amorphous SiO₂ with 4.1 OH/nm², reaction O-[C3H9Si]* + Si2Cl6 → O-Si(SiCl3)Cl2* + [C3H9Si]Cl at a full inhibitor layer of (dimethylamino)trimethylsilane (bound by SiMe3(NMe2) + H* → SiC3H9* + C2H7N; 2.8 per nm²), surface cell area 1.45 nm², p = 10 Pa
functional: transition-state theory on rev-vdW-DF2//r2SCAN+rVV10
remark: not checked against measurements; an unconfirmed saddle; one patch of a glass that a learned potential made; the slab has a lower form; with estimated vibrations
Arrhenius E_a of the reaction from the adsorbed state at 400 °C: 2.13 eV
log10 of the surface reaction rate constant relative to the adsorbed state, k in s⁻¹, T = 400 °C: -4.4
log k_b (base 10, backward reaction, s⁻¹) at 400 °C: 0.4
log10 of the reactive sticking coefficient at 400 °C: -19.0